gas-phase silylation Ni(acac)2 + Si2H6 → Ni(SiH3)(acac) + SiH3OC(CH3)(CHC(CH3)(O)), acac: acetylacetonate by ωB97X-D3(BJ) => interatomic distance R(Ni-Si) of the newly created bond in the first product 2.33 angstrom, Ni–Si Mayer bond order in the first product (new bond) 0.97, charge on Ni in the first product from Hirshfeld population analysis 0.29 e
gas-phase formation of Ni(CH₂CHCH₂)(SiH₃) and CH₃CHCH₂ from Ni(CH₂CHCH₂)₂ and SiH₄ by silylation by ωB97X-D3(BJ) => interatomic distance R(Ni-Si) of the newly created bond in the first product 2.24 angstrom, Ni–Si Mayer bond order in the first product (new bond) 0.82, charge on Ni in the first product from Hirshfeld population analysis 0.12 e, new H–C bond length in the second product 1.10 angstrom, Mayer bond order of the new H-C bond in the second product 0.96